Crystal & Case & Functional & Remark & Bader charge of the reacting O atom at the transition state [e] & Bader charge of the reacting H atom at the transition state [e] & Bader charge of the reacting Mo atom at the transition state [e] & Bader charge of the reacting Cl atom at the transition state [e] \\
\hline
amorphous SiO$_{2}$ surface with an OH density of 4.1 nm⁻² & reaction O-H* + MoCl5 → O-MoCl4* + HCl at a full inhibitor layer of pivalic acid (bound by tBuCOOH + OH* → C5H9O2* + H2O; 2.8 per nm²), 1.45 nm² periodic slab model & r²SCAN+rVV10 & one patch of a glass that a learned potential made; the slab has a lower form & -1.40 & 0.44 & 2.22 & -0.33 \\